1. LiO6ScSi2 clinopyroxene (space group C2/c, #15), (001) face, 10.1 Å thick film: hybrid DFT (HSE06) γ_surf 1.31 J/m2
2. MgPt5Al2 (space group I4/mmm), (100) surface, 10.0 Å film: hybrid DFT (HSE06) (remark: doubtful: it includes the strain energy of another functional's geometry) γ_surf 1.79 J/m2
3. LaNbO4 (space group Cmc21, #36), (010) face, 14.6 Å thick film: DFT (r2SCAN) γ_surf 0.76 J/m2
4. La3Ir2PtSn3 (space group P-62m), (10-10) surface, 19.4 Å film: PET-OMAD-S (machine-learned potential) γ_surf 1.03 J/m2
5. AlRh2Ti (space group I4/mmm, #139), (100) face, 4.1 Å thick film: PET-MAD-S 1.6 (machine-learned potential) γ_surf 2.13 J/m2
6. Ba2N (space group R-3m), (11-20) surface, 5.9 Å film: PET-OMat-S (machine-learned potential) γ_surf 0.26 J/m2
7. LaNi2ScSi2 (space group P-3m1, #164), (11-20) face, 8.2 Å thick film: PET-OMat-S (machine-learned potential) γ_surf 1.41 J/m2
8. Al3Ni2Ru3Ti2 (space group C2/m, #12), (110) face, 8.0 Å thick film: r2SCAN+rVV10 γ_surf 2.73 J/m2